Simulation summary

According to DFT-PBE, Sr2YInTe5 in P21 (on the lattice of Ba2YInTe5) has a mean distance to the nearest neighbour of 3.045 Å and a mean distance from the Sr site to its 8 nearest neighbours of 3.637 Å.

At the DFT-PBEsol level, Si3CGe2 in P3m1 (+3% biaxial strain in the (0001) plane, other dimensions held) shows a mean distance to the nearest neighbour of 2.185 Å, a shortest distance from C to its first shell of neighbours of 1.910 Å and a longest distance from C to its first shell of neighbours of 1.910 Å.

According to DFT-PBE, CdZn2S3 in R3 (+2% biaxial strain in the (0001) plane, other dimensions held) has a mean distance to the nearest neighbour of 2.418 Å, a shortest distance from Zn to its first shell of neighbours of 2.368 Å and a longest distance from Zn to its first shell of neighbours of 2.457 Å.

At the DFT-PBE level, MgZn2O3 in Cm (+2% uniaxial strain along [010], other dimensions held) shows a mean distance to the nearest neighbour of 2.008 Å, a shortest distance from Zn to its first shell of neighbours of 2.010 Å and a longest distance from Zn to its first shell of neighbours of 2.034 Å.

At the DFT-PBEsol level, FeNbO2Se2 in Cmmm (on the lattice of AlNbO2Se2) (remark: doubtful) shows a mean distance to the nearest neighbour of 2.099 Å and a mean distance from the Fe site to its 2 nearest neighbours of 1.915 Å.

At the DFT-r2SCAN level, W3Nb3Al2C4 in P3m1 (on the lattice of Ti3Nb3Al2C4) shows a mean distance to the nearest neighbour of 2.275 Å and a mean distance from the W site to its first shell of neighbours of 2.158 Å.

According to DFT-PBEsol, ScYN2 in P4/mmm (on the lattice of ScInN2) has a mean distance to the nearest neighbour of 2.277 Å and a mean distance from the Y site to its 6 nearest neighbours of 2.286 Å.

According to DFT-PBEsol, Ba3SrSn4O12 in Pmm2 (+2.4% uniaxial strain along [100], other dimensions held) has a mean distance to the nearest neighbour of 2.196 Å, a shortest distance from Sr to its first shell of neighbours of 2.610 Å and a longest distance from Sr to its first shell of neighbours of 3.219 Å.

According to DFT-PBE, PbGeSSe in Pmm2 (on the lattice of PbSnSSe) has a mean distance to the nearest neighbour of 2.808 Å and a mean distance from the Ge site to its 6 nearest neighbours of 3.081 Å.

At the DFT-PBEsol level, V2W3 in C2/m (+3.6% uniaxial strain along [001], other dimensions held) shows a mean distance to the nearest neighbour of 2.619 Å, a shortest distance from V to its first shell of neighbours of 2.606 Å and a longest distance from V to its first shell of neighbours of 3.125 Å.

At the DFT-PBE level, ZnLa2P2Te in P-6m2 (+1.5% biaxial strain in the (0001) plane, other dimensions held) shows a mean distance to the nearest neighbour of 2.662 Å, a shortest distance from P to its first shell of neighbours of 2.226 Å and a longest distance from P to its first shell of neighbours of 2.226 Å.

According to DFT-r2SCAN, CaZn2Cu3 in Cmmm (+3% uniaxial strain along [100], other dimensions held) has a mean distance to the nearest neighbour of 2.598 Å, a shortest distance from Ca to its first shell of neighbours of 2.988 Å and a longest distance from Ca to its first shell of neighbours of 3.378 Å.

At the DFT-PBEsol level, 4H-SiC in P63mc (+4.5% biaxial strain in the (0001) plane, other dimensions held) shows a mean distance to the nearest neighbour of 1.911 Å, a shortest distance from Si to its first shell of neighbours of 1.907 Å and a longest distance from Si to its first shell of neighbours of 1.957 Å.

At the DFT-PBEsol level, CaMg2Bi2 in P-3m1 (-4.5% uniaxial strain along [11-20], other dimensions held) shows a mean distance to the nearest neighbour of 2.925 Å, a shortest distance from Bi to its first shell of neighbours of 2.858 Å and a longest distance from Bi to its first shell of neighbours of 3.263 Å.

According to DFT-PBEsol, Ge9Si in I-4m2 (+0.75% shear strain between [100] and [001]) has a mean distance to the nearest neighbour of 2.437 Å, a shortest distance from Ge to its first shell of neighbours of 2.412 Å and a longest distance from Ge to its first shell of neighbours of 2.459 Å.

At the DFT-r2SCAN level, Sn3S2Se in P-3m1 (on the lattice of Cd3S2Se) shows a mean distance to the nearest neighbour of 2.752 Å and a mean distance from the Sn site to its 6 nearest neighbours of 2.766 Å.

At the DFT-PBEsol level, CoNiB2 in Amm2 (+3% biaxial strain in the (001) plane, other dimensions held) shows a mean distance to the nearest neighbour of 1.950 Å, a shortest distance from B to its first shell of neighbours of 1.831 Å and a longest distance from B to its first shell of neighbours of 2.190 Å.

At the DFT-PBEsol level, CaLa2TiO6 in P21/c (+1.5% uniaxial strain along [010], other dimensions held) shows a mean distance to the nearest neighbour of 2.089 Å, a shortest distance from La to its first shell of neighbours of 2.367 Å and a longest distance from La to its first shell of neighbours of 2.966 Å.

At the DFT-PBEsol level, Sc8AlInN10 in P4/m (+3% shear strain between [110] and [001]) shows a mean distance to the nearest neighbour of 2.175 Å, a shortest distance from Sc to its first shell of neighbours of 2.154 Å and a longest distance from Sc to its first shell of neighbours of 2.304 Å.

At the DFT-PBEsol level, a sheet of GeSe (+1.6% biaxial strain in its plane) shows a mean distance to the nearest neighbour of 2.499 Å, a height between the outermost atoms of 2.608 Å, a shortest distance from Se to its first shell of neighbours of 2.499 Å and a longest distance from Se to its first shell of neighbours of 2.676 Å.

At the DFT-PBE level, Ge2N2O in Imm2 (+3% uniaxial strain along [010], other dimensions held) shows a mean distance to the nearest neighbour of 1.815 Å, a shortest distance from Ge to its first shell of neighbours of 1.792 Å and a longest distance from Ge to its first shell of neighbours of 1.875 Å.

According to rev-vdW-DF2, Ge2BiSbS5 in R3m (+4.5% uniaxial strain along [1-100], other dimensions held) has a mean distance to the nearest neighbour of 2.644 Å, a shortest distance from Bi to its first shell of neighbours of 2.710 Å and a longest distance from Bi to its first shell of neighbours of 3.028 Å.

According to DFT-PBEsol, Li2CdSiO4 in C2/m (+2.4% biaxial strain in the (001) plane, other dimensions held) has a mean distance to the nearest neighbour of 1.918 Å, a shortest distance from Si to its first shell of neighbours of 1.761 Å and a longest distance from Si to its first shell of neighbours of 1.915 Å.

According to DFT-PBEsol, Na6ZnGa2 in C2/m (on the lattice of Na6ZnSn2) has a mean distance to the nearest neighbour of 2.928 Å and a mean distance from the Ga site to its first shell of neighbours of 2.458 Å.